First-principles data

Calculations on the point defect C_i in NiGe64 [R-3m] with r²SCAN (remark: with the framework broken) yield an Eb of one added C atom of -3.59 eV.

With r²SCAN, we obtain for interstitial C in Hf2TaC3 [Pnma] an Eb of one added C atom of -4.17 eV, a relaxation volume Ω_rel of an interstitial carbon atom of 12.1 Å³ and a ΔM_tot of the cell on adding one C atom of 0.00 μ_B.

With r²SCAN, we obtain for interstitial C in Li5Sr2Pd5 [Pmmm] an Eb of one added C atom of -1.92 eV, a relaxation volume Ω_rel of an interstitial carbon atom of 22.4 Å³ and a ΔM_tot of the cell on adding one C atom of 0.00 μ_B.

Calculations on interstitial C in L12 ScAl3 [Pm-3m] with r²SCAN yield an Eb of one added C atom of -1.13 eV, a relaxation volume Ω_rel of an interstitial carbon atom of 8.0 Å³ and a ΔM_tot of the cell on adding one C atom of 0.00 μ_B.

Calculations on the point defect C_i in Fe5Ge [P-3m1] with r²SCAN yield an Eb of one added C atom of -1.31 eV, a relaxation volume Ω_rel of an interstitial carbon atom of 4.9 Å³ and a ΔM_tot of the cell on adding one C atom of -1.87 μ_B.

With r²SCAN+rVV10, we obtain for the point defect C_i in SnPb3Te4 [P4/mmm] an Eb of one added C atom of -3.98 eV, a relaxation volume Ω_rel of an interstitial carbon atom of 13.4 Å³ and a ΔM_tot of the cell on adding one C atom of 0.00 μ_B.

Calculations on the point defect C_i in TiGeSi [C2/c] with r²SCAN yield an Eb of one added C atom of -2.68 eV, a relaxation volume Ω_rel of an interstitial carbon atom of 7.1 Å³ and a ΔM_tot of the cell on adding one C atom of 0.00 μ_B.

Calculations on the point defect C_i in Cu4Si [I4/m] with r²SCAN yield an Eb of one added C atom of -2.71 eV, a relaxation volume Ω_rel of an interstitial carbon atom of 10.3 Å³ and a ΔM_tot of the cell on adding one C atom of 0.00 μ_B.